Os on Ti's site in rutile TiO2 (P42/mnm) (charge 0, spin 1, about D2h symmetry, nucleus: Os with 6 O at 1.95 to 2.01 Å, part of the defect and with the most spin) was studied in DD-PBE0 on HSE06 geometries (remark: transition-metal guests' couplings missed their lab check; the orbital term is left out, and may be large; the isotropic part lacks core polarization), where its dipolar hyperfine coupling constant T of ¹⁸⁹Os (A∥ = A_iso + 2T) equals 38.4 MHz.